Calculated properties

Si, substitutional Al complexed with substitutional B, most stable geometry for each charge state by DD-r2SCAN -> trace of the relaxation volume tensor for q = -1, E$_{F}$ at the VBM -11.8 Å^3, charge-state -1 relaxation volume, Fermi level pinned to the conduction band edge -9.0 Å^3, linear strain dependence of the formation energy under in-plane biaxial tension on (001), defect charge -1, Fermi level pinned at the valence band edge 92 meV/%, strain derivative of the defect formation energy for uniaxial stress along [110] (tensile strain positive), charge state -1, E$_{F}$ at the VBM, minimum over defect orientations 24 meV/%, max ∂E$_{form}$/∂ε for [110] uniaxial stress, tension positive, maximum taken over orientations, charge state q = -1, ε$_{F}$ = VBM 62 meV/%